Simulation summary

Within DFT-PBEsol, tetragonal Zn2Ni2Co4C in #123 (remark: doubtful: the cell and its end members may not have kept one structure) is found to have an enthalpy of mixing ΔH_mix from the P4/mmm end members Ni6Zn2C and Co6Zn2C of 14.33 meV atom⁻¹.